Formula; Symmetry; Functional; Result
RbAgAc2F8; #47; r²SCAN shifted to the HSE06 gap; "n(0) 1.52; clamped-ion dielectric permittivity ε(∞) 2.32; refractive index n (λ = 589 nm) 1.53; birefringence Δn at long wavelengths 0.007; double refraction for 589 nm light 0.008; Abbe number Vd 88"
Tb2ReB6; #55; r²SCAN; "reflectivity at 450 nm 41 %; reflectivity at 550 nm 42 %; reflectivity at 633 nm 40 %; reflectivity at 650 nm 41 %"